Simulation summary

Formula; Symmetry; Case; Functional; W (frontier d-orbital bandwidth) [eV]; Maximum hopping amplitude t_max of the frontier d bands [eV]; Spread of the on-site energies of the frontier d orbitals [eV]
tetragonal Ba2ZrMoO6; P4/mmm, tetragonal; bands: r2scan; r2SCAN meta-GGA; 1.89; 0.385; 0.12
2H-niobium(IV) selenide; P6_3/mmc, hexagonal; bands: r2scan; r2SCAN meta-GGA; 5.34; 0.847; 2.25